{"formula": "lattice diffusion of C in W", "xc": "DFT-r2SCAN", "remark": "this method missed its lab check", "energy difference between substitutional C and the most stable state of C there [eV]": 1.44, "relative energy of interstitial C, referenced to the most stable C state there [eV]": 0.00}